We ran vdW-DF2 on the (11-20) surface of PtPd2Au (space group C2/m) (6.9 Å film) and found that its electron work function is 5.01 eV.
We ran r2SCAN on the (100) surface plane of silver phosphide (Ag₈P) (space group I4/mmm) (8.6 Å film) and found that its surface energy per unit area is 0.91 J/m².
When the (110) surface of Rh4CoNi4 (space group I4/mmm) (10.8 Å film) is calculated with TM, the net magnetization is 0.83 μB/atom.
We ran PBEsol on Li substituting for Si in Si2CN4 (space group Pc) (1 in 8) (remark: doubtful: it relaxed to a cell whose proportions differ from the given one's by over 8%) and found that its calculated widest gap in the density of states around EF is 3.942 eV and its calculated occupied-unoccupied gap is 0.000 eV.
We ran r2SCAN on Sc₆P₃As₂Sb (space group C2/m) and found that its a-axis lattice constant is 16.87 Å, its cell parameter along the b axis is 3.847 Å and its c-axis lattice parameter is 7.762 Å.
When the (100) surface plane of Ta-Nb-Ga compound Ta₂NbGa₂ (space group P4/mbm) (13.7 Å film) is calculated with r²SCAN+SOC, the density of electronic states g(E) within roughly 0.2 eV on either side of the Fermi level is 0.554 states/eV per atom.
We ran HISS on Pd_Ni in CaNiN (calcium nickel nitride) (space group P4₂/mmc) (12.5% Pd) and found that its density of electronic states g(E) within roughly 0.4 eV on either side of the Fermi level is 0.252 states/eV per atom.
When YHOSe (space group P21/m) is calculated with mBEEF, the CBM effective mass is 1.64 mₑ.